Simulation summary

[LAK on r2SCAN geometries] reduced-density amorphous InGaZnO4 (ρ = 4.75 g cm⁻³), In atom (bonded to 5 O at 2.08 to 2.18 Å), defect-free, quenched sample 5 (remark: such values missed their lab check, which had only other elements; a learned potential made the glass): ¹¹⁵In NMR quadrupolar coupling parameter C_Q = -207 MHz